First-principles data

compound  case  method  remark  result
CH3NH* → CH3* + NH* on Al-terminated θ-CuAl2(001)  -  r2SCAN+rVV10//rev-vdW-DF2  not checked against measurements  reaction energy (each species adsorbed separately) -0.82 eV
CH3CHCH* dissociation to CH3CCH* + H* on the NiSi(111) surface exposing both Ni and Si  -  RPBE//rev-vdW-DF2  not checked against measurements  reaction energy (each species adsorbed separately) 0.06 eV
elementary step *IrCl(CO)3 + *H → *Ir(CO)3 + *HCl on the Si-terminated (011) surface of IrSi (b < a < c setting)  -  optB88-vdW//rev-vdW-DF2  this method puts whole depositions too far uphill  reaction energy (each species adsorbed separately) 0.62 eV
CH2N* dissociation to HCN* + H* on the RhAl(110) surface exposing both Al and Rh  -  rev-vdW-DF2  not checked against measurements  reaction energy (each species adsorbed separately) 0.23 eV
CH3C* dissociation into CH3* and C* on the N/Ti-terminated TiN(100) surface  -  r2SCAN+rVV10//rev-vdW-DF2  not checked against measurements  reaction energy (each species adsorbed separately) 0.70 eV
W(110) with 3.5 Cl per nm² on its terrace  etch step *WOCl + *Cl → WOCl2(g) (the W is an adatom, and takes Cl from the terrace), 1.13 nm² cell  RPBE//r2SCAN+rVV10  not checked against measurements; the open-shell product is less sure  reaction energy (to the separated products) 4.22 eV; desorption energy of the gaseous product 3.37 eV; desorption energy of the gaseous product (from its lowest adsorbed form found) 3.70 eV
surface step SiH3OC(CH3)(CHC(CH3)(O))* → SiH2OC(CH3)(CHC(CH3)(O))* + H* on the Mo(110) surface  -  optB88-vdW//rev-vdW-DF2  not checked against measurements; a lower, chelated state may have been missed  reaction energy (each species adsorbed separately) -0.41 eV
elementary step NbI5(ads) + H(ads) → NbI4(ads) + HI(ads) on the Si-terminated (10-12) surface of NbSi2  -  optB88-vdW//rev-vdW-DF2  this method puts whole depositions too far uphill; the surface itself rearranges  reaction energy (each species adsorbed separately) 0.37 eV
the reaction CH3C(C)CHC(C)CH3* → CH3C(C)CHC(C)CH2* + H* on Ru(0001) precovered with 3.9 O per nm²  1.02 nm² cell  r2SCAN+rVV10//rev-vdW-DF2  not checked against measurements  reaction energy (each species adsorbed separately) 0.45 eV
α-cristobalite SiO2(101) with 4.9 single silanols per nm²  etch step (*O)3Zr(OH) + HF(g) → (*O)3ZrF + H2O(g) (HF replacing OH; Zr in place of the reacting Si atom), 1.63 nm² cell  HSE06-D3(BJ)//r2SCAN+rVV10 with a CCSD(T) cluster correction  not checked against measurements  reaction energy (from the separated reactants to the separated products) -0.49 eV; reaction energy (from the separated reactants to the adsorbed products, before desorption) -1.17 eV; desorption energy of the gaseous product 0.68 eV
(111) surface of aluminum carrying 0.9 F per nm² on the terrace  etch step *AlF + *F → AlF2(g) (the Al is an adatom, and takes F from the terrace), simulation cell with a 1.10 nm² cross-section parallel to the surface  rev-vdW-DF2//r2SCAN+rVV10  not checked against measurements; the initial surface has a lower form  reaction energy (to the adsorbed products, before desorption) -0.65 eV
CH3CH* → CH3C* + H* step on the Si-terminated RhSi(011) slab (MnP prototype, axes b < a < c)  -  RPBE//rev-vdW-DF2  not checked against measurements  reaction energy (each species adsorbed separately) 0.91 eV
hydroxylated m-ZrO2(-111) with 4.5 bridging OH/nm²  reaction O-H* + Hf(MeCp)2Me(OMe) → O-Hf(MeCp)2Me* + MeOH (Hf(MeCp)2Me(OMe) = methoxo(methyl)bis(methylcyclopentadienyl)hafnium), cell footprint 1.33 nm²  ωB97M-V//r2SCAN+rVV10  not checked against measurements  reaction energy (from the separated reactants to the adsorbed products) -1.91 eV; reaction energy (from the separated reactants to the separated products) -1.05 eV; desorption energy of the gaseous product 0.87 eV
the reaction H2O* → OH* + H* on Ni(111)  -  r2SCAN+rVV10//rev-vdW-DF2  not checked against measurements  reaction energy (each species adsorbed separately) -0.73 eV
Re(0001) with 3.8 F per nm² on its terrace  etch step *ReF3 + *F → ReF4(g) (the Re is an adatom, and takes F from the terrace), 1.05 nm² cell  RPBE//r2SCAN+rVV10  not checked against measurements; the open-shell product is less sure  reaction energy (to the separated products) 2.60 eV; desorption energy of the gaseous product (from its lowest adsorbed form found) 2.56 eV
dissociation of Al(acac)Cl2* into Al(acac)Cl* and Cl* on Al/Ir-terminated IrAl(110)  acac: acetylacetonate  r2SCAN+rVV10//rev-vdW-DF2  this method puts whole depositions too far uphill  reaction energy (each species adsorbed separately) -0.26 eV